Formula	Space group	Method	Result	observed
Cd3Si13P12Cl10	No. 157	r²SCAN+rVV10	calculated VBM–CBM gap 0.85 eV	-
CoAgP2Se6	No. 13	r²SCAN+rVV10	atomic volume 22.3 Å^3/atom	-
LiCaVO4	I212121	r²SCAN+U	calculated VBM–CBM gap 4.00 eV	-
LuNaTe2	No. 194	r²SCAN+rVV10	net spin moment 0.00 μB per atom	-
Li6RbSe3	No. 164	r²SCAN	N(EF) 0.081 per eV per atom	-
AuLuO2	No. 166	r²SCAN+rVV10	net spin moment 0.00 μB per atom	-
MnKBr3	No. 62	r²SCAN+U	formation energy per atom -1.57 eV atom⁻¹	-
MnNiNaO4	No. 166	r²SCAN	net spin moment 0.00 μB per atom	-
α-zirconium(II) iodide	-	r²SCAN+rVV10	formation energy per atom -1.05 eV atom⁻¹	ZrI2 (phase not stated): formation enthalpy = -259 kJ/mol (298 K)
AlPb2SbO6	No. 225	r²SCANh	calculated smallest valence-to-conduction band separation at the same k-point 3.99 eV; density 9.19 g/cm^3; signed distance to the hull of all other phases (positive above) 81 meV atom⁻¹	-
Sn2ZnSb2	No. 164	r²SCAN	G-modulus 14 GPa; Young's modulus E 38 GPa	-
BeCO3	Fddd	HSE	calculated VBM–CBM gap 7.68 eV	-
LaCCl	No. 12	r²SCAN+rVV10	atomic volume 23.1 Å^3/atom	-
CoCrCsP2	No. 119	r²SCAN	atomic volume 21.7 Å^3/atom	-
Li5CoN2	Pmmm	r²SCAN	net spin moment 0.00 μB per atom	-
CuBa3Ge5	No. 189	r²SCAN+rVV10	formation energy per atom -0.60 eV atom⁻¹	-